{"compound": "LaMo₂Si₂C", "space_group": "P4/mmm", "system": "+0.8% uniaxial strain along [110]", "method": "DFT-PBEsol", "density of states within about 0.2 eV of the Fermi level [states/eV per atom]": 0.479, "energy relative to the unstrained cell [meV/atom]": 0.817, "uniaxial stress, positive in tension [GPa]": 2.007}
{"compound": "W2AlC", "space_group": "P63/mmc", "system": "on the lattice of Ti2AlC", "method": "DFT-PBEsol", "density of states within about 0.2 eV of the Fermi level [states/eV per atom]": 0.625}
{"compound": "ScHfAl", "space_group": "P4/nmm", "method": "SOGGA", "density of states within about 0.2 eV of the Fermi level [states/eV per atom]": 0.889}
{"compound": "AgSbSe", "space_group": "Pmn2₁", "method": "DFT (LDA)", "density of states within about 0.2 eV of the Fermi level [states/eV per atom]": 0.340}